DFT results

## amorphous In-Ga-Zn oxide (In:Ga:Zn = 10:1:1), In atom (bonded to 6 O and 1 H; to 6 O without the defect; 2.05 Å from the defect) at an O vacancy holding one H (charge +1; as H on metal; the missing O was bonded to 4 In; nearest metals In at 2.1 Å, In at 2.2 Å, In at 2.3 Å, In at 2.6 Å and In at 3.5 Å)
r2SCAN meta-GGA results
remark: not checked against measurements; a learned potential made the glass; without the cell's charged background, about 0.2 eV higher per unit of positive charge; with the core hole its sign may differ
initial-state contribution to the In 1s binding energy shift from the average over In atoms in the defect-free film: 0.03 eV
ΔE<sub>B</sub>(In 1s, initial state) with respect to the same site in the defect-free cell: 0.16 eV

## amorphous Ga-Zn-O with Ga:Zn = 5:1, O atom (neighbours Ga at 1.84 Å (which has 4 O), Ga at 1.87 Å (5 O), Ga at 1.96 Å (3 O); 2.93 Å from the defect) at an O vacancy holding one H (charge 0; as H on metal; the missing O was bonded to 3 Ga; nearest metals Ga at 1.8 Å, Ga at 2.0 Å, Ga at 2.1 Å, Ga at 3.2 Å and Ga at 3.4 Å)
HSE06 on r2SCAN geometries results
remark: a learned potential made the glass; it may ionize in a larger cell; this form is never the stable one in HSE06
spin-up minus spin-down s-electron count in the atomic PAW sphere: 0.015 electrons
p contribution to the atom's net spin in its projector augmented-wave (PAW) sphere: 0.034 electrons

## aniline adsorbed on TiN(111), with a full layer of O in the places of the next N, undissociated, 1.08 molecules/nm²
rev-vdW-DF2 results
remark: an idealized termination; a bond of the surface opens
minimum C-Ti distance between adsorbate C and surface Ti: 2.46 Å

## hafnium dioxide (P4<sub>2</sub>/nmc, tetragonal), B<sub>O</sub>, under the most favourable growth conditions for the dopant, Δμ_B = -1.56 eV and Δμ_O = -5.59 eV relative to the elemental phases
r2SCAN with HSE06 band edges results
remark: an unsure finite-size correction; not checked against measurements
energy of formation for net charge +5 with the electron chemical potential at the VBM: -17.98 eV
midgap formation energy: -2.07 eV